Calculations on thallium gallium telluride in I4/mcm, no. 140 with PBEsol, on the structure from r²SCAN+rVV10 yield an electronic dielectric constant calculated with PBEsol of 14.47.